First-principles data

[r2SCAN+rVV10 and r2SCAN] rhombohedral K3Ag3As2 (space group R-3m): frequency of the strongest IR mode = 189 cm^-1, IR intensity of the most intense mode = 309 km/mol, IR intensity summed over all modes = 765 km/mol, maximum polar LO phonon wavenumber = 252 cm^-1
[r2SCAN] monoclinic Ba2CuGaS4 (space group P21/m): frequency of the strongest IR mode = 295 cm^-1, IR intensity of the most intense mode = 554 km/mol, IR intensity summed over all modes = 2650 km/mol, maximum polar LO phonon wavenumber = 383 cm^-1
[r2SCAN+rVV10 and r2SCAN] orthorhombic Ba5Ga4Te4S7 (space group Imm2): frequency of the strongest IR mode = 196 cm^-1, IR intensity of the most intense mode = 762 km/mol, IR intensity summed over all modes = 5649 km/mol, maximum polar LO phonon wavenumber = 393 cm^-1
[r2SCAN] CaLaCuSeS2 (space group Cmcm): frequency of the strongest IR mode = 203 cm^-1, IR intensity of the most intense mode = 764 km/mol, IR intensity summed over all modes = 2185 km/mol, maximum polar LO phonon wavenumber = 307 cm^-1
[r2SCAN+rVV10 and r2SCAN] trigonal ErAgP2Se6 (space group P-31c): frequency of the strongest IR mode = 435 cm^-1, IR intensity of the most intense mode = 1215 km/mol, IR intensity summed over all modes = 1792 km/mol, maximum polar LO phonon wavenumber = 454 cm^-1
[r2SCAN+rVV10 and r2SCAN] wurtzite-stannite Ag2HgSnS4: frequency of the strongest IR mode = 325 cm^-1, IR intensity of the most intense mode = 344 km/mol, IR intensity summed over all modes = 2086 km/mol, maximum polar LO phonon wavenumber = 360 cm^-1
[r2SCAN+rVV10 and r2SCAN] BaBi2O4 (space group R-3m): frequency of the strongest IR mode = 308 cm^-1, IR intensity of the most intense mode = 2062 km/mol, IR intensity summed over all modes = 4793 km/mol, maximum polar LO phonon wavenumber = 691 cm^-1
[r2SCAN] monoclinic PrCuSe2 (space group P21/c): frequency of the strongest IR mode = 161 cm^-1, IR intensity of the most intense mode = 126 km/mol, IR intensity summed over all modes = 951 km/mol, maximum polar LO phonon wavenumber = 214 cm^-1